Computed values

Task: estimate the r2SCAN result for orthorhombic V₂WO₈ [Cmm2] (-1% biaxial strain in the (001) plane).
Answer: longest V–neighbour distance in the first coordination sphere 1.987 angstrom and strain perpendicular to the (001) plane 1.523 %

Task: estimate the r2SCAN result for trigonal K₂PbMnV₂O₈ [P-3m1] (on the lattice of K2BaMnV2O8).
Answer: net spin moment 0.36 μB/atom

Task: estimate the DD-RSH-CAM+SOC result for orthorhombic PbZn₂O₃ [Immm].
Answer: calculated direct band gap 3.025 eV

Task: estimate the r2SCAN result for SnHg2STe2 [C2/m].
Answer: V/N 27.7 Å3/atom